Q: What does r2SCAN molecular dynamics give for one impact of a neutral 8 eV He atom on bare W(100) surface (perpendicular impact on a slab at 0 K, lateral offsets of 1.81 and 1.89 Å from two uppermost W atoms, depth positive below the highest host atom and negative above) (remark: one trajectory, not a mean)?
A: The kinetic energy (KE) of the substrate atoms at a simulation time of 0.7 fs is 0.00 eV, the kinetic energy (KE) of the substrate atoms at a simulation time of 4 fs is 0.00 eV, the kinetic energy (KE) of the substrate atoms at a simulation time of 7.4 fs is 0.00 eV, the kinetic energy (KE) of the substrate atoms at a simulation time of 10.8 fs is 0.00 eV, the kinetic energy (KE) of the substrate atoms at a simulation time of 14.6 fs is 0.01 eV and the kinetic energy (KE) of the substrate atoms at a simulation time of 19.1 fs is 0.03 eV.

Q: What does r2SCAN molecular dynamics give for one impact of a neutral 25 eV Cl atom on clean monoclinic HfO2(-111) surface (normal incidence, impact parameters 0.80 Å to O (1.2 Å deep) and 1.59 Å to Hf (1.2 Å deep), slab at 0 K, depth measured from the topmost host atom, positive inward) (remark: one trajectory, not a mean)?
A: The kinetic energy (KE) of the substrate atoms at a simulation time of 0.8 fs is 0.00 eV, the kinetic energy (KE) of the substrate atoms at a simulation time of 6.1 fs is 0.00 eV, the kinetic energy (KE) of the substrate atoms at a simulation time of 11.5 fs is 0.02 eV, the kinetic energy (KE) of the substrate atoms at a simulation time of 16.8 fs is 0.07 eV, the kinetic energy (KE) of the substrate atoms at a simulation time of 22.3 fs is 0.26 eV and the kinetic energy (KE) of the substrate atoms at a simulation time of 28.8 fs is 2.84 eV.

Task: estimate the r2SCAN molecular dynamics result for one impact of a neutral 25 eV Ar atom on rearranged form of amorphous SiO2 with F (incident along the normal, aimed at a point 0.1 Å from the middle of the widest gap between the top atoms, on a line that passes 1.84 Å from F 0.5 Å below the top and 1.56 Å from O 1.2 Å below the top, slab at 0 K, depths below the host's highest atom, negative above it) (remark: the total energy wasn't well conserved; one trajectory, not a mean; a learned potential made the glass).
Answer: kinetic energy (KE) of the substrate atoms at a simulation time of 39.8 fs 3.43 eV, kinetic energy (KE) of the substrate atoms at a simulation time of 47 fs 2.53 eV, kinetic energy (KE) of the substrate atoms at a simulation time of 55.6 fs 5.83 eV, kinetic energy (KE) of the substrate atoms at a simulation time of 118 fs 9.09 eV, kinetic energy (KE) of the substrate atoms at a simulation time of 224.2 fs 7.68 eV and kinetic energy (KE) of the substrate atoms at a simulation time of 335.9 fs 7.28 eV

Q: What does r2SCAN molecular dynamics give for one impact of a neutral 6.8 eV Xe atom on bare Pt(111) (incident at 30° from the normal, on a line that passes 1.38 Å from Pt at the top and 1.86 Å from Pt at the top, slab at 0 K, depths below the host's highest atom, negative above it) (remark: one trajectory, not a mean)?
A: The kinetic energy (KE) of the substrate atoms at a simulation time of 1.3 fs is 0.00 eV, the kinetic energy (KE) of the substrate atoms at a simulation time of 24 fs is 0.00 eV, the kinetic energy (KE) of the substrate atoms at a simulation time of 44.4 fs is 0.00 eV, the kinetic energy (KE) of the substrate atoms at a simulation time of 65 fs is 0.01 eV, the kinetic energy (KE) of the substrate atoms at a simulation time of 87.6 fs is 0.32 eV and the kinetic energy (KE) of the substrate atoms at a simulation time of 93.2 fs is 0.70 eV.

Task: estimate the r2SCAN molecular dynamics result for one impact of a neutral 25 eV Ar atom on Si(100)-2×1 fully covered by Br-Si-Si-Br dimers (incident along the normal, aimed at a point 0.1 Å from the highest atom, which is Br, on a line that passes 0.10 Å from Br 2.1 Å above the top and 0.70 Å from Si at the top, slab at 0 K, depths below the host's highest atom, negative above it) (remark: one trajectory, not a mean).
Answer: kinetic energy (KE) of the substrate atoms at a simulation time of 48.8 fs 17.00 eV, kinetic energy (KE) of the substrate atoms at a simulation time of 89.7 fs 11.49 eV and kinetic energy (KE) of the substrate atoms at a simulation time of 467.7 fs 7.65 eV

Task: estimate the r2SCAN molecular dynamics result for one impact of a neutral 42 eV Ar atom on graphite(0001) surface (perpendicular impact on a slab at 0 K, lateral offsets of 0.70 and 0.72 Å from two uppermost C atoms, depth positive below the highest host atom and negative above) (remark: one trajectory, not a mean).
Answer: kinetic energy (KE) of the substrate atoms at a simulation time of 0.9 fs 0.00 eV, kinetic energy (KE) of the substrate atoms at a simulation time of 5.5 fs 0.00 eV, kinetic energy (KE) of the substrate atoms at a simulation time of 10.1 fs 0.07 eV, kinetic energy (KE) of the substrate atoms at a simulation time of 15.1 fs 1.54 eV, kinetic energy (KE) of the substrate atoms at a simulation time of 18.7 fs 6.08 eV and kinetic energy (KE) of the substrate atoms at a simulation time of 23.3 fs 13.98 eV